Calculated properties

formula & system & functional & remark & electron affinity [eV] \\
\hline
WMoS4 & 2D form, +1% in-plane uniaxial strain perpendicular to the shortest lattice vector & HSE06 & - & 3.92 \\
gallium(II) selenide & 2D form, same cell size and shape as GaTe & PBEsol & - & 4.46 \\
Cr2F3Cl3 & 2D form, +2.4% in-plane uniaxial strain perpendicular to the shortest lattice vector, other dimensions fixed & PBEsol & doubtful & 4.86 \\
Zr2S3Se & sheet & LDA & - & 5.57 \\
SnS2 & sheet, +3% biaxial strain in its plane & HSE06@PBE & - & 5.04 \\
gallium(II) telluride & 2D form & HSE06@PBE & - & 3.64 \\
germanium(II) oxide & 2D form & PBE & - & 2.80 \\
RuNiCl6 & 2D form, under an in-plane biaxial strain of +0.5% & RPBE & - & 5.77 \\
MoSSe & sheet & PBE & doubtful & 4.29 \\
MgZnPI & 2D form, +2% in-plane uniaxial strain perpendicular to the shortest lattice vector & HSE06@PBE & doubtful & 1.90 \\
W2Se3S & sheet, -2% biaxial strain in its plane & HSE06@PBE & - & 3.21 \\
WMoSe4 & 2D form, under an in-plane biaxial strain of +0.5% & PBEsol & - & 3.73 \\
BiSbTe3 & 2D form & PBE & - & 4.47 \\
boron nitride & 2D form & HSE06 & - & 0.95 \\
Sb2O2ClBr & 2D form & PBEsol & - & 4.89 \\
In3Se2S & sheet, +1.5% biaxial strain in its plane & r2SCAN & doubtful & 4.54 \\